First-principles data

[learned potential, on a structure that it relaxed and DFT didn't] MoFe17NiAs10(010) slab (space group P2, no. 3), slab: large: ΔE_H* (MLFF energy and relaxation, not DFT-relaxed) = -0.35 eV, ΔE_S* (MLFF energy and relaxation, not DFT-relaxed) = -0.86 eV, E_ads(H) − E_ads(S) from an MLIP (MLIP-relaxed structure, no DFT relaxation) = 0.51 eV